Relaxed structures from a DFT study of interstitial N near the interface of amorphous Al2O3 on amorphous InGaZn4O7

They can include metastable forms and reference structures, such as a clean host or a free molecule. Learned potentials proposed many of the starting structures, and made any amorphous part.

A periodic cell (Al52Ga11In11NO155Zn44, charge -1), relaxed in r2SCAN:
274
Lattice="11 0 0 0 11 0 0 0 25.5228" pbc="T T T"
Zn 3.588 4.42 0.044
Al 3.633 1.365 0.06
Zn 0.568 1.336 0.227
O 5.544 3.913 0.165
O 8.569 7.748 0.158
Al 10.706 4.58 0.359
Zn 2.236 7.008 0.415
Zn 10.522 7.912 0.445
Zn 5.094 8.636 0.38
Ga 6.654 0.506 0.524
O 7.016 9.736 0.575
In 7.569 5.805 0.664
O 3.218 8.862 0.794
Zn 8.622 2.303 1.448
O 2.997 5.614 1.436
O 6.01 7.196 1.416
O 3.962 1.884 1.715
O 10.427 1.561 1.834
O 6.871 1.371 2.13
O 7.766 3.982 2.071
O 10.869 4.476 2.143
O 0.883 7.612 2.086
In 7.751 8.443 2.11
In 5.702 3.208 2.284
Zn 4.463 6.532 2.39
O 8.684 6.587 2.54
Zn 1.363 5.707 2.596
Zn 2.373 8.92 2.651
Zn 10.746 10.887 2.796
O 9.547 9.364 2.905
O 1.683 10.699 2.984
Ga 3.05 0.966 3.071
Zn 0.332 2.777 3.17
O 4.867 4.892 3.326
Zn 10.485 7.696 3.542
O 3.799 7.919 3.625
O 6.942 9.588 3.617
In 8.939 4.828 3.653
O 2.159 2.45 3.804
O 4.394 10.998 3.843
Zn 6.282 0.64 3.867
O 5.485 2.543 4.379
O 1.965 5.474 4.448
Zn 5.291 8.932 4.461
Ga 8.633 10.026 4.555
O 10.189 3.356 4.698
In 3.428 3.847 4.686
O 10.266 0.165 4.76
Zn 5.718 5.767 4.843
O 0.907 8.365 4.848
O 9.976 6.276 5.012
Zn 2.6 7.323 5.086
O 7.671 0.449 5.321
O 7.556 5.046 5.281
Zn 0.944 10.297 5.311
O 6.317 7.392 5.592
Zn 4.278 0.472 5.747
In 0.384 4.821 5.742
O 8.917 8.604 5.681
Zn 9.422 1.602 5.868
Ga 8.088 6.876 5.928
O 4.64 4.682 6.111
O 2.417 0.239 6.172
In 6.431 3.262 6.189
O 5.137 9.77 6.193
O 1.849 3.604 6.644
In 10.697 7.906 6.609
O 3.256 7.777 6.83
Zn 6.686 10.823 6.907
O 5.404 1.47 7.037
Zn 1.55 1.677 7.016
O 8.178 2.475 7.103
Zn 5.348 8.211 7.314
O 0.584 6.149 7.43
O 0.689 9.538 7.364
O 10.709 1.526 7.524
Zn 2.722 9.602 7.48
O 8.81 6.959 7.709
Zn 4.686 5.155 8.002
O 6.227 4.035 8.226
Zn 2.363 6.796 8.2
O 6.797 9.624 8.41
Zn 9.681 2.889 8.478
Ga 1.95 3.866 8.521
Zn 4.214 1.195 8.565
O 5.596 6.788 8.579
Zn 0.026 10.892 8.578
O 2.546 2.148 8.847
Zn 6.942 2.31 8.764
Zn 10.219 5.725 8.938
O 3.834 10.323 8.869
Zn 7.241 5.616 8.963
O 3.096 5.153 9.114
In 8.35 8.503 9.22
O 8.769 4.471 9.304
O 0.371 4.016 9.42
O 9.544 10.139 9.642
O 2.296 7.828 9.763
O 5.643 1.381 9.94
O 8.559 1.995 9.956
Zn 5.749 10.271 10.048
O 1.238 10.953 10.121
O 10.393 7.108 10.289
O 7.539 7.057 10.455
Zn 5.526 7.365 10.484
In 2.93 9.63 10.727
Ga 8.642 0.397 10.861
In 2.085 1.701 10.935
Ga 8.386 3.572 11.034
Ga 1.075 7.296 10.991
Zn 3.432 5.097 11.202
O 4.837 8.966 11.181
Zn 10.855 9.924 11.235
O 6.579 3.846 11.298
O 7.241 10.393 11.323
Ga 5.347 2.453 11.411
O 3.649 3.18 11.443
Zn 0.302 4.443 11.405
Zn 8.992 6.926 11.839
O 3.352 0.365 11.936
O 9.463 4.823 11.885
O 4.944 6.092 11.857
O 10.029 0.424 12.027
O 1.649 5.798 11.972
O 1.217 8.821 12.009
O 0.723 2.71 12.15
O 9.342 8.729 12.597
O 8.427 2.287 12.687
Zn 6.449 5.209 12.739
Zn 7.602 9.504 12.972
O 5.615 1.62 13.127
Ga 10.213 1.929 13.09
Al 4.077 0.631 13.496
O 7.946 6.383 13.552
Zn 4.777 7.082 13.582
Zn 10.969 8.691 13.606
Zn 9.015 4.814 13.836
Al 1.741 6.157 13.912
O 2.908 7.513 13.862
Ga 7.177 2.178 14.07
Zn 1.567 2.667 14.068
O 0.052 6.785 14.087
Zn 4.224 3.577 14.221
O 2.356 4.494 14.227
O 6.285 8.318 14.188
O 7.106 4.025 14.267
O 0.273 1.202 14.368
O 3.272 1.861 14.392
O 10.285 3.574 14.379
O 4.174 10.069 14.414
O 7.19 10.645 14.591
N 4.973 5.419 14.708
O 1.226 9.611 14.842
Al 2.845 8.918 14.899
Al 7.584 7.342 15.007
Al 5.756 9.764 15.267
Al 0.385 10.994 15.553
O 7.894 1.818 15.79
Al 6.288 4.584 15.816
O 4.049 5.637 15.887
O 1.519 6.149 15.935
Al 10.871 6.828 15.898
O 9.123 7.819 15.873
Al 8.123 0.121 15.993
O 5.169 3.125 15.977
O 9.728 10.419 15.975
Al 10.596 3.736 16.07
Al 2.456 4.679 16.083
O 1.336 3.284 16.253
O 6.968 6.311 16.303
O 9.982 5.391 16.509
O 5.369 0.109 16.593
O 3.219 8.361 16.556
O 6.459 8.872 16.703
O 0.951 0.542 17.045
Al 9.754 9.007 17.03
Al 4.96 1.789 17.053
O 7.51 4.081 17.067
O 0.313 8.216 17.09
O 9.885 2.793 17.306
Al 3.558 6.541 17.422
Al 1.636 2.025 17.487
Al 8.011 2.448 17.558
Al 8.537 5.381 17.579
O 2.966 4.788 17.819
Al 6.476 7.428 17.812
Al 1.923 8.639 17.785
O 7.768 10.992 17.763
O 3.348 1.588 17.854
Al 6.11 10.218 18.002
O 6.226 2.261 18.261
O 5.075 6.477 18.377
O 2.485 7.236 18.644
O 7.812 6.611 18.651
O 9.482 9.429 18.726
O 2.24 10.039 18.795
O 1.155 2.931 18.929
Al 10.228 3.067 19.119
O 9.245 4.596 19.126
O 5.956 8.778 19.07
Al 3.342 0.37 19.18
O 8.805 1.895 19.173
O 5.088 0.097 19.335
Al 8.958 0.137 19.289
Al 2.517 4.196 19.414
Al 5.784 3.098 19.719
O 3.97 3.155 20.049
O 6.501 4.687 20.08
O 1.18 5.296 20.071
Al 5.242 5.929 20.071
Al 10.044 8.498 20.098
Al 8.245 5.615 20.191
O 0.768 8.415 20.158
O 10.704 0.248 20.27
Al 2.064 6.972 20.342
Al 1.225 10.149 20.397
O 9.407 6.98 20.513
O 3.607 5.614 20.62
Al 5.043 8.659 20.586
O 7.749 10.792 20.582
O 2.481 0.434 20.755
Al 6.096 0.355 20.86
O 10.584 3.023 20.951
O 3.32 8.363 20.999
O 5.886 2.073 21.154
O 5.87 7.169 21.187
Al 0.626 4.353 21.423
Al 10.767 1.421 21.679
O 9.551 9.198 21.667
O 5.319 9.991 21.682
Al 4.222 2.665 21.821
O 2.253 3.743 22.045
O 8.397 5.551 22.059
O 1.86 6.641 22.147
Al 9.057 7.297 22.222
Al 8.408 10.478 22.249
O 0.982 10.079 22.357
O 9.251 1.126 22.53
Al 3.32 5.351 22.505
Al 2.376 0.327 22.563
O 3.969 1.168 22.76
O 4.742 4.102 22.797
Al 2.992 8.084 22.767
O 1.093 1.622 22.934
O 6.854 0.327 23.028
O 10.83 4.801 22.964
O 7.648 7.961 22.998
Al 5.993 7.229 23.084
O 4.232 6.841 23.165
O 10.467 7.498 23.296
O 7.579 3.377 23.401
Al 8.995 4.567 23.353
Al 10.641 9.321 23.378
Al 5.086 10.582 23.401
O 3.278 9.86 23.499
Al 7.922 1.659 23.571
Al 0.854 6.358 23.674
Al 1.675 3.266 23.784
O 8.984 9.952 23.913
Al 6.062 4.224 23.989
O 2.302 5.093 24.082
O 5.768 8.871 24.101
O 6.558 5.888 24.2
O 1.963 7.872 24.241
Al 7.711 8.897 24.562
O 3.06 2.755 24.763
Al 2.139 9.589 25.021
O 5.058 0.427 25.095
O 0.425 3.163 25.116
O 9.099 4.727 25.132
O 0.317 9.548 25.091
O 8.034 1.481 25.296
O 0.36 6.148 25.434
O 2.189 0.34 25.504

A periodic cell (Al52Ga11In11NO155Zn44, charge -1), relaxed in r2SCAN:
274
Lattice="11 0 0 0 11 0 0 0 25.5228" pbc="T T T"
Al 3.628 1.348 0.023
Zn 3.564 4.402 0.054
Zn 0.553 1.326 0.186
O 5.521 3.901 0.175
O 8.555 7.729 0.163
Al 10.673 4.573 0.361
Zn 2.215 6.984 0.413
Zn 5.074 8.625 0.385
Ga 6.643 0.478 0.537
Zn 10.498 7.898 0.481
O 7.004 9.711 0.576
In 7.543 5.791 0.678
O 3.198 8.845 0.792
Zn 8.619 2.267 1.444
O 2.968 5.595 1.437
O 5.98 7.186 1.417
O 3.962 1.838 1.688
O 10.422 1.523 1.807
O 6.874 1.337 2.14
O 7.75 3.938 2.059
O 10.836 4.45 2.148
O 0.862 7.584 2.104
In 7.732 8.424 2.111
In 5.697 3.162 2.27
Zn 4.442 6.501 2.38
O 8.605 6.544 2.534
Zn 1.335 5.678 2.588
Zn 2.357 8.886 2.638
Zn 10.753 10.85 2.767
O 9.544 9.337 2.874
Ga 3.051 0.924 3.04
O 1.684 10.666 2.951
Zn 0.314 2.729 3.151
O 4.84 4.839 3.283
In 8.915 4.778 3.631
Zn 10.464 7.682 3.555
O 3.792 7.901 3.605
O 6.945 9.617 3.594
O 2.149 2.406 3.756
O 4.387 10.969 3.845
Zn 6.284 0.635 3.891
O 5.499 2.509 4.375
O 1.967 5.447 4.432
Zn 5.29 8.927 4.4
Ga 8.635 10.021 4.53
O 10.282 0.136 4.738
O 10.159 3.293 4.681
In 3.411 3.795 4.657
Zn 5.742 5.689 4.769
O 9.952 6.228 4.946
O 0.89 8.336 4.86
Zn 2.585 7.305 5.05
O 7.697 0.437 5.348
O 7.554 4.976 5.289
Zn 0.936 10.253 5.329
O 6.323 7.341 5.47
O 8.911 8.563 5.599
In 0.359 4.78 5.675
Zn 4.276 0.402 5.753
Zn 9.415 1.569 5.873
Ga 8.083 6.83 5.878
O 4.659 4.627 6.057
O 2.438 0.125 6.221
In 6.414 3.216 6.219
O 5.217 9.738 6.164
O 1.811 3.466 6.495
In 10.665 7.896 6.603
O 3.26 7.792 6.78
Zn 6.714 10.787 6.942
O 5.393 1.417 7.022
Zn 1.495 1.557 6.969
O 8.179 2.458 7.153
Zn 5.327 8.128 7.163
O 0.545 6.097 7.349
O 0.652 9.52 7.39
O 10.677 1.437 7.53
O 8.861 6.973 7.622
Zn 2.694 9.543 7.601
Zn 4.696 5.165 7.905
Zn 2.292 6.775 8.077
Ga 1.886 3.763 8.343
O 6.134 3.952 8.302
Zn 9.684 2.848 8.508
O 5.621 6.779 8.453
O 6.838 9.635 8.481
Zn 4.247 1.198 8.577
Zn 0 10.842 8.647
O 2.533 2.094 8.817
Zn 7.031 2.296 8.799
O 3 5.104 8.812
Zn 10.081 5.71 8.812
O 3.881 10.304 8.977
O 0.291 3.944 9.211
In 8.388 8.425 9.181
O 8.722 4.447 9.376
Zn 6.994 5.383 9.388
O 2.197 7.965 9.554
O 9.522 10.119 9.723
O 5.71 1.379 9.929
O 8.61 1.997 10.092
O 10.262 7.217 10.072
Zn 5.715 10.245 10.092
Zn 5.45 7.471 10.243
O 1.162 10.973 10.239
O 7.455 7.062 10.475
Ga 8.557 0.326 10.842
Zn 3.182 5.035 10.811
Ga 0.971 7.323 10.758
In 2.857 9.618 10.769
In 2.145 1.702 10.943
O 4.866 5.806 11.041
Ga 8.511 3.615 11.161
Zn 0.318 4.373 11.178
Ga 5.473 2.548 11.333
O 3.714 3.192 11.329
O 6.714 3.934 11.32
O 4.727 8.805 11.356
Zn 10.794 9.992 11.404
O 7.185 10.297 11.366
O 1.569 5.767 11.525
O 9.606 4.988 11.848
Zn 8.951 6.962 11.755
O 3.436 0.348 11.868
O 1.18 8.736 11.937
O 0.675 2.69 12.063
O 9.763 0.387 12.234
N 4.906 5.764 12.555
O 9.436 8.641 12.652
O 8.526 2.67 12.937
Zn 6.727 5.3 12.934
O 5.789 1.617 12.986
Zn 4.802 7.665 13.048
Ga 10.228 1.959 13.111
Zn 7.755 9.573 13.058
Al 4.2 0.792 13.383
Zn 4.173 4.013 13.377
Zn 0.101 8.562 13.631
O 8.192 6.299 13.726
Zn 9.874 5.351 13.789
O 3.384 2.183 13.992
O 3.053 7.728 13.987
Ga 7.107 2.412 14.13
Zn 1.587 2.839 14.105
O 6.382 8.362 14.149
O 4.265 10.261 14.347
O 0.305 1.319 14.398
O 10.653 3.79 14.444
O 6.302 4.05 14.427
O 2.597 4.629 14.382
O 0.356 6.737 14.363
Al 2.169 6.32 14.516
O 7.231 10.684 14.62
O 1.222 9.735 14.732
Al 2.898 9.209 14.924
Al 7.625 7.361 15.05
Al 5.79 9.819 15.264
Al 0.362 0.053 15.533
O 7.835 1.914 15.813
Al 8.114 0.208 16.017
O 4.331 5.65 16.044
O 9.126 7.829 15.967
O 9.717 10.484 15.968
Al 5.938 4.735 16.077
Al 10.846 3.826 16.164
Al 3.162 4.21 16.188
O 6.807 6.383 16.24
Al 0.142 6.859 16.181
O 1.57 3.243 16.32
O 4.699 3.228 16.286
O 1.873 6.305 16.287
O 5.402 0.182 16.608
O 3.24 8.839 16.574
O 10.181 5.459 16.682
O 6.407 8.905 16.703
O 0.95 0.527 17.045
Al 9.759 9.071 17.035
O 7.443 4.184 17.053
O 0.371 8.358 17.139
Al 4.917 1.773 17.204
O 9.916 2.91 17.282
Al 3.436 6.342 17.485
Al 1.645 1.975 17.584
Al 8.015 2.565 17.55
Al 8.602 5.386 17.597
Al 6.398 7.43 17.787
Al 2.017 8.77 17.805
O 7.77 10.983 17.771
O 3.323 1.525 17.986
O 3.07 4.638 17.987
Al 6.105 10.22 18.001
O 6.251 2.314 18.291
O 5.021 6.491 18.437
O 7.775 6.603 18.599
O 2.505 7.308 18.648
O 9.509 9.465 18.742
O 2.206 10.086 18.93
O 1.123 2.898 18.999
O 8.836 1.907 19.111
Al 10.232 3.087 19.141
O 5.952 8.789 19.081
O 9.203 4.592 19.152
Al 8.958 0.154 19.283
Al 3.353 0.36 19.324
O 5.115 0.128 19.366
Al 2.53 4.147 19.572
Al 5.793 3.088 19.78
O 6.478 4.687 20.111
O 1.147 5.319 20.061
Al 5.206 5.918 20.093
Al 10.033 8.515 20.112
O 3.983 3.069 20.158
Al 8.187 5.638 20.184
O 0.75 8.419 20.238
O 10.7 0.275 20.325
Al 2.031 7 20.339
O 9.35 7.006 20.494
Al 1.2 10.163 20.49
O 3.583 5.557 20.648
Al 5.04 8.635 20.588
O 7.779 10.808 20.595
Al 6.128 0.329 20.895
O 2.481 0.437 20.874
O 10.526 3.062 20.985
O 3.322 8.333 21.016
O 5.95 2.053 21.209
O 5.859 7.149 21.203
Al 0.555 4.416 21.434
Al 10.751 1.461 21.709
O 9.543 9.197 21.688
O 5.315 9.971 21.685
Al 4.306 2.599 21.892
O 2.166 3.786 22.035
O 8.373 5.562 22.052
O 1.838 6.632 22.153
Al 9.039 7.304 22.218
Al 8.425 10.486 22.268
O 0.962 10.083 22.435
Al 3.281 5.329 22.516
O 9.241 1.14 22.563
Al 2.358 0.326 22.66
O 3.986 1.139 22.84
O 4.713 4.073 22.834
Al 2.985 8.056 22.778
O 6.849 0.302 23.028
O 1.073 1.638 22.968
O 10.78 4.834 22.986
O 7.632 7.955 23.006
Al 5.98 7.214 23.093
O 4.217 6.809 23.178
O 10.441 7.495 23.306
O 7.549 3.379 23.407
Al 8.952 4.584 23.36
Al 10.623 9.308 23.42
Al 5.082 10.537 23.415
O 3.28 9.82 23.509
Al 7.891 1.66 23.575
Al 0.823 6.357 23.684
Al 1.644 3.28 23.783
O 8.976 9.947 23.936
Al 6.041 4.219 24.011
O 2.274 5.088 24.097
O 5.753 8.846 24.108
O 6.548 5.877 24.209
O 1.939 7.854 24.245
Al 7.703 8.88 24.569
O 3.03 2.752 24.763
Al 2.121 9.56 25.02
O 5.053 0.385 25.108
O 0.398 3.165 25.117
O 9.066 4.72 25.14
O 0.301 9.523 25.136
O 7.999 1.472 25.296
O 2.176 0.331 25.421
O 0.334 6.141 25.449

A periodic cell (Al52Ga11In11NO155Zn44, charge -1), relaxed in r2SCAN:
274
Lattice="11 0 0 0 11 0 0 0 25.5228" pbc="T T T"
Al 3.619 1.338 0.05
Zn 3.563 4.396 0.061
Zn 0.558 1.312 0.238
O 5.518 3.882 0.166
O 8.559 7.728 0.162
Al 10.689 4.562 0.368
Zn 2.21 6.987 0.418
Zn 5.08 8.609 0.381
Ga 6.637 0.478 0.53
Zn 10.505 7.892 0.49
O 6.998 9.709 0.567
In 7.56 5.79 0.676
O 3.202 8.838 0.784
Zn 8.609 2.27 1.446
O 2.968 5.599 1.439
O 5.989 7.177 1.426
O 3.951 1.842 1.711
O 10.418 1.544 1.838
O 6.86 1.346 2.127
O 7.763 3.961 2.061
O 0.862 7.595 2.11
In 7.74 8.432 2.112
O 10.855 4.458 2.155
In 5.697 3.185 2.274
Zn 4.434 6.518 2.397
O 8.654 6.572 2.546
Zn 1.346 5.695 2.621
Zn 2.357 8.908 2.64
Zn 10.767 10.868 2.804
O 9.545 9.364 2.879
O 1.693 10.693 2.912
Ga 3.049 0.946 3.08
Zn 0.329 2.747 3.177
O 4.809 4.85 3.299
In 8.953 4.803 3.638
Zn 10.47 7.708 3.582
O 3.771 7.917 3.62
O 6.936 9.619 3.59
O 2.153 2.418 3.831
Zn 6.265 0.657 3.9
O 4.373 10.994 3.901
O 5.54 2.544 4.353
Zn 5.287 8.935 4.417
O 1.962 5.463 4.468
Ga 8.627 10.039 4.527
O 10.186 3.321 4.706
In 3.409 3.826 4.711
O 10.271 0.16 4.756
Zn 5.702 5.683 4.796
O 0.872 8.351 4.905
O 10.003 6.229 4.992
Zn 2.57 7.336 5.087
O 7.551 5.026 5.246
O 7.697 0.462 5.322
Zn 0.863 10.26 5.436
O 6.246 7.355 5.468
O 8.911 8.551 5.569
Zn 4.224 0.347 5.824
In 0.379 4.789 5.758
Ga 8.013 6.878 5.841
Zn 9.448 1.618 5.861
O 4.66 4.625 6.121
In 6.456 3.217 6.182
O 5.248 9.741 6.188
O 2.379 0.141 6.304
In 10.624 7.818 6.638
O 1.864 3.608 6.659
O 3.206 7.823 6.834
Zn 6.738 10.83 6.928
O 5.412 1.445 6.98
Zn 1.62 1.684 7.078
O 8.215 2.456 7.14
Zn 5.252 8.141 7.198
O 0.488 9.54 7.385
O 10.748 1.575 7.522
O 0.563 6.097 7.479
O 8.662 6.948 7.612
Zn 2.562 9.55 7.677
Zn 4.728 5.101 8.025
O 6.325 4.077 8.2
Zn 2.383 6.779 8.218
Zn 9.761 2.881 8.544
Ga 2.029 3.921 8.537
O 5.6 6.8 8.487
O 6.93 9.714 8.479
Zn 4.337 1.224 8.569
Zn 10.924 10.94 8.582
O 2.689 2.206 8.798
Zn 7.085 2.394 8.798
Zn 7.388 5.687 8.768
O 3.92 10.348 8.911
O 3.145 5.237 9.104
Zn 10.419 5.616 9.137
In 8.47 8.521 9.188
O 8.863 4.487 9.292
O 2.057 8.202 9.464
O 0.532 3.973 9.583
O 9.522 10.276 9.779
O 5.803 1.403 9.904
O 10.206 7.367 9.957
Zn 5.763 10.205 10.023
O 1.245 0.161 10.068
O 8.641 2.082 10.108
O 7.521 7.067 10.383
Zn 5.543 7.248 10.366
Ga 0.823 7.699 10.732
In 2.907 9.721 10.695
Ga 8.502 0.427 10.904
In 2.211 1.839 10.88
Ga 8.507 3.743 11.085
O 4.753 8.828 11.199
O 3.824 3.152 11.329
O 6.672 3.933 11.326
Ga 5.512 2.478 11.361
O 7.085 10.47 11.447
Zn 10.944 10.475 11.354
Zn 0.696 4.467 11.745
Zn 3.514 5.06 11.66
Zn 8.923 6.95 11.739
O 9.709 5.001 11.78
O 1.356 6.344 11.766
O 3.445 0.382 11.866
O 1.123 9.099 11.918
O 5.026 6.194 11.966
O 0.759 2.522 12.222
O 9.687 0.462 12.329
O 9.3 8.629 12.623
Zn 6.489 5.272 12.789
O 8.45 2.7 12.865
Zn 4.738 7.88 12.979
Zn 7.708 9.582 13.035
O 5.662 1.645 13.142
Ga 10.174 2.07 13.202
N 2.304 4.793 13.159
Al 4.2 0.463 13.418
O 7.995 6.211 13.617
Zn 10.942 8.798 13.554
Zn 9.684 5.321 13.741
Al 1.742 6.412 13.695
O 2.931 7.711 13.754
Ga 7.185 2.444 14.14
O 6.357 8.301 14.127
Zn 1.689 2.302 14.157
O 2.826 3.942 14.232
O 0.031 6.895 14.15
Zn 4.487 2.988 14.293
O 4.3 9.917 14.317
O 10.418 3.726 14.375
O 6.241 4.064 14.371
O 0.108 1.255 14.537
O 3.319 1.389 14.551
O 7.205 10.631 14.637
O 1.22 9.675 14.824
Al 2.848 8.979 14.93
Al 7.566 7.27 14.981
Al 5.816 9.713 15.283
Al 0.33 10.974 15.63
O 1.672 5.943 15.686
O 7.832 1.869 15.793
Al 0.09 6.742 15.95
O 9.027 7.744 15.914
Al 8.123 0.154 16.009
Al 2.789 4.534 16.038
O 4.272 5.655 15.955
O 9.693 10.36 15.995
Al 10.756 3.756 16.07
Al 5.875 4.747 16.083
O 1.467 3.218 16.249
O 6.742 6.359 16.222
O 4.736 3.212 16.252
O 5.34 0.098 16.6
O 10.117 5.399 16.578
O 3.171 8.378 16.554
O 6.417 8.866 16.728
O 7.41 4.153 17.023
Al 9.715 8.909 17.009
O 0.885 0.514 17.128
O 0.336 8.161 17.058
Al 4.88 1.726 17.157
O 9.86 2.881 17.255
Al 3.579 6.468 17.424
Al 1.637 1.981 17.526
Al 7.983 2.527 17.545
Al 8.609 5.322 17.57
O 2.958 4.761 17.847
Al 6.454 7.404 17.79
Al 1.926 8.615 17.814
O 7.746 10.978 17.759
O 3.3 1.501 17.952
Al 6.098 10.196 18.01
O 6.218 2.275 18.26
O 5.074 6.455 18.426
O 7.821 6.567 18.566
O 2.471 7.186 18.627
O 9.485 9.396 18.7
O 2.226 9.99 18.841
O 1.123 2.92 18.928
O 8.824 1.875 19.103
Al 10.23 3.048 19.104
O 9.213 4.554 19.13
O 5.961 8.755 19.086
O 5.092 0.087 19.349
Al 8.949 0.114 19.255
Al 3.332 0.298 19.253
Al 2.499 4.175 19.427
Al 5.763 3.079 19.739
O 3.955 3.133 20.065
O 6.488 4.667 20.085
O 1.155 5.271 20.077
Al 5.219 5.9 20.104
Al 10.017 8.476 20.09
Al 8.207 5.595 20.171
O 0.743 8.373 20.159
O 10.684 0.218 20.279
Al 2.052 6.938 20.34
Al 1.193 10.111 20.432
O 9.341 6.971 20.488
O 3.582 5.584 20.634
Al 5.042 8.623 20.592
O 7.753 10.787 20.569
O 2.453 0.391 20.797
Al 6.102 0.333 20.889
O 10.562 2.999 20.943
O 3.313 8.323 20.993
O 5.873 2.053 21.165
O 5.865 7.136 21.205
Al 0.605 4.324 21.43
Al 10.748 1.402 21.68
O 9.529 9.168 21.661
O 5.303 9.963 21.68
Al 4.201 2.64 21.837
O 8.39 5.52 22.047
O 2.234 3.715 22.051
O 1.842 6.615 22.148
Al 9.032 7.268 22.212
Al 8.409 10.463 22.238
O 0.956 10.044 22.378
O 9.234 1.111 22.53
Al 3.296 5.324 22.518
Al 2.349 0.301 22.6
O 3.95 1.142 22.773
O 4.724 4.08 22.803
Al 2.976 8.052 22.766
O 1.067 1.603 22.939
O 6.837 0.305 22.999
O 10.813 4.767 22.971
O 7.634 7.925 23.008
Al 5.978 7.201 23.099
O 4.215 6.813 23.171
O 10.445 7.464 23.283
O 7.559 3.355 23.405
Al 8.975 4.546 23.357
Al 10.619 9.282 23.395
Al 5.067 10.547 23.401
O 3.265 9.823 23.492
Al 7.901 1.636 23.568
Al 0.832 6.334 23.678
Al 1.651 3.246 23.794
O 8.967 9.93 23.906
Al 6.042 4.198 23.999
O 2.278 5.07 24.088
O 5.752 8.845 24.098
O 6.543 5.861 24.211
O 1.941 7.845 24.237
Al 7.701 8.871 24.562
O 3.042 2.737 24.767
Al 2.118 9.557 25.016
O 5.046 0.399 25.088
O 0.411 3.144 25.131
O 9.085 4.709 25.134
O 0.296 9.51 25.105
O 8.014 1.449 25.29
O 2.171 0.32 25.445
O 0.338 6.132 25.442
